First-principles data

Task: estimate the HSE06 result for a (100)-oriented Ga₅As₃Sb₂ surface [I4̄m2] (8.3 Å thick layer).
Answer: electron affinity 3.8 eV

Task: estimate the BEEF-vdW result for neutral Cu at an interstitial site in orthorhombic antiperovskite Ba₃SiO (40-atom simulation cell, with respect to the elemental phases) (remark: doubtful: it includes the strain energy of another functional's geometry).
Answer: formation energy 0.8 eV

Q: What does PBEsol+U give for a Cr dopant on a Ga site in zinc-blende GaN (doped with 12.5% chromium)?
A: The net spin moment of the cell is 3 μB and the largest spin moment on one atom is 2.560 μB.

Task: estimate the PBEsol result for neutral N at an interstitial site in InAg₃ [C2/m] (32-atom supercell).
Answer: density of states within about 0.4 eV of the Fermi level 0.276 states/eV per atom